Computed values

Cs2Pb2I3Cl2Br in Amm2, no. 38 / AM05 / electron effective mass: 0.19 m_e
Ca2ThTe2S2 in Cmmm, no. 65 / r2SCAN+D3(BJ)-ATM / electron effective mass: 0.35 m_e
BeMg2ZnSeTe3 in Amm2, no. 38 / HSE06 hybrid DFT / electron effective mass: 0.19 m_e
BaPbCl4 in P4/mmm / rSCAN / electron effective mass: 0.45 m_e
CsKCd2As2 in P-3m1, no. 164 / r2SCAN meta-GGA (remark: doubtful: the gap is so narrow that the bands may be inverted) / electron effective mass: 0.02 m_e
InGa3PSbAs2 in Pmm2, no. 25 / r2SCAN meta-GGA / electron effective mass: 0.05 m_e
K2AcLaS4 in P2/m, no. 10 / r2SCAN+D3(BJ) (remark: doubtful) / electron effective mass: 0.65 m_e
Sc2SbAsSe6 in Pm / DFT-LDA / electron effective mass: 0.71 m_e